Calculated properties

The Al-H pair (Al_Si–H_i) in hafnon (hafnium orthosilicate) (charge -1, spin 1/2, about C1 symmetry, nucleus: O with 1 Al at 1.75 Å, 1 H at 1.90 Å and 2 Hf at 2.04 to 2.20 Å, 1.9 Å from the atom with the most spin) was studied in HSE06 (remark: this charge is never the stable one), where its smallest-magnitude principal value of the ¹⁷O hyperfine tensor equals -41.6 MHz, its ¹⁷O principal hyperfine coupling constant (middle by magnitude) equals -42.0 MHz, its largest-magnitude principal value of the ¹⁷O hyperfine tensor equals -103 MHz and its core-polarisation term of the isotropic ¹⁷O HFCC equals 16.4 MHz.
Within HSE06, Ru replacing Ti (Ru_Ti) in tetragonal strontium titanium oxide (I4/mcm, #140) (charge 0, spin 1, about C1 symmetry, nucleus: O with 1 Ru at 1.90 Å, 1 Ti at 2.07 Å and 3 Sr at 2.65 to 2.77 Å, 1.9 Å from the atom with the most spin) (remark: some of the distortion may be the host's own) is found to have a smallest-magnitude principal value of the ¹⁷O hyperfine tensor of 9.83 MHz, a ¹⁷O principal hyperfine coupling constant (middle by magnitude) of -14.2 MHz, a largest-magnitude principal value of the ¹⁷O hyperfine tensor of -15.3 MHz and a core-polarisation term of the isotropic ¹⁷O HFCC of 12.8 MHz.
The C-Zr pair (C_O–Zr_Al) in α-aluminium oxide (charge 0, spin 1/2, about C1 symmetry, nucleus: O with 4 Al at 1.86 to 1.97 Å, 2.63 Å from the atom with the most spin) was studied in HSE06, where its smallest-magnitude principal value of the ¹⁷O hyperfine tensor equals -17.8 MHz, its ¹⁷O principal hyperfine coupling constant (middle by magnitude) equals -17.9 MHz, its largest-magnitude principal value of the ¹⁷O hyperfine tensor equals -33.6 MHz and its core-polarisation term of the isotropic ¹⁷O HFCC equals 3.78 MHz.
Ag on Ti's site in rutile TiO2 (P42/mnm) (charge 0, spin 1/2, about D2h symmetry, nucleus: O with 3 Ti at 1.95 to 1.97 Å, 4.54 Å from the atom with the most spin, mean of 2 alike) was studied in HSE06 (remark: this charge is never the stable one), where its smallest-magnitude principal value of the ¹⁷O hyperfine tensor equals -3.33 MHz, its ¹⁷O principal hyperfine coupling constant (middle by magnitude) equals -3.52 MHz, its largest-magnitude principal value of the ¹⁷O hyperfine tensor equals -8.23 MHz and its core-polarisation term of the isotropic ¹⁷O HFCC equals 0.90 MHz.